Calculated properties

| crystal | symmetry | theory | lowest optical phonon at the zone centre (negative if imaginary) [cm⁻¹] |
|---|---|---|---|
| TiRuIrAl | F-43m | DFT (r2SCAN) | 217.8 |